First-principles data

| compound | symmetry | case | method | result |
|---|---|---|---|---|
| Rh5Si3 | Pbam | start: r²SCAN | G0W0 from r2SCAN | lifetime of electrons at 2 eV by G0W0 7.1 fs; inelastic mean free path of electrons at 2 eV by G0W0 3.1 nm; lifetime of holes at 2 eV by G0W0 5.3 fs; inelastic mean free path of holes at 2 eV by G0W0 1.0 nm; inelastic mean free path of electrons at 5 eV by G0W0 1.2 nm |
| NiGeO3 | R-3 | - | HSE06 hybrid DFT | free path beyond which half of the heat is carried at 300 K by the Boltzmann equation in HSE06 66.5 nm; share of the heat-carrying phonons' scattering that is by four-phonon collisions at 300 K by the Boltzmann equation in HSE06 3.3 % |
| Ta4MoC4 | I4/m | - | r2SCAN meta-GGA | formation energy -0.62 eV/atom |
| NaSr2Y2AsS4 | C2/m | (31-2) surface | r2SCAN meta-GGA | surface energy 0.48 J/m2 |
| Hf2Nb9Tc | Pmma | (001) surface | r2SCAN meta-GGA | surface energy 1.99 J/m2 |
| NaYB8 | Cmmm | - | r2SCAN meta-GGA | computed band gap 0.00 eV |
| CaCeCu2O4 | C2/m | - | r2SCAN+U | bulk modulus 101 GPa |
| Na6NiSi2 | P-3m1 | - | r2SCAN meta-GGA | density 1.57 g/cm³; cohesive energy 2.36 eV/atom; states at Fermi level 0.366 per eV per atom |